Simulation summary

- Mg2PdGa (P6_3/mmc): PBEsol net moment 0.0 μB per atom
- Rb6HgSe4 (P63mc): r2SCAN+rVV10 net moment 0.0 μB per atom
- Na2MnI2Br2 (Cmmm): r2SCAN+U net moment 0.0 μB per atom
- half-Heusler ZrPtSn: r²SCAN net moment 0.0 μB per atom
- Li2NiUO4 (Imm2): r2SCAN+U net moment 0.0 μB per atom
- YIrAl (Pnma): r²SCAN net moment 0.0 μB per atom
- Ni5ZnSe (P4/mmm): r²SCAN net moment 0.0 μB per atom
- thiospinel CuZr2S4: r²SCAN net moment 0.0 μB per atom